Relaxed structures from a DFT study of an ordered alloy with Sc on 1 of 2 Ga sites in GaN (P63mc); wurtzite structure, neutral GaScN2 cell of symmetry P3m1, Sc fills whole (0001) planes, in shear on (10-10) along [-12-10]

They can include metastable forms, forms that only their symmetry keeps from distorting, and reference structures, such as a clean host or a free molecule. Many lattices were held, and may come from another functional.

The crystal with its guest (1 Ga, 2 N and 1 Sc atoms), relaxed in r2SCAN with its shear strain held at 28% and its other strains free:
4
Lattice="-0.7921 0.0008 3.0885 3.2172 0 0 -0.002 4.9032 0" pbc="T T T"
N 1.996 1.998 0.941
Sc 1.987 4.749 0.95
Ga 0.497 2.409 2.092
N 0.365 4.349 2.195

The crystal with its guest (1 Ga, 2 N and 1 Sc atoms), relaxed in PBEsol with its shear strain held at 24.5% and its other strains free:
4
Lattice="-0.9094 0.0073 3.0724 3.2444 0 0 -0.015 4.8905 0" pbc="T T T"
N 1.959 1.996 0.95
Sc 1.931 4.741 0.963
Ga 0.429 2.4 2.075
N 0.309 4.347 2.157

The crystal with its guest (1 Ga, 2 N and 1 Sc atoms), relaxed in PBEsol with its shear strain held at 28% and its other strains free:
4
Lattice="-0.839 -0.0005 3.1764 3.3072 0 0 0.0001 4.3981 0" pbc="T T T"
N 2.043 1.928 0.968
Sc 2.039 4.127 0.974
Ga 0.477 1.929 2.168
N 0.378 4.127 2.242
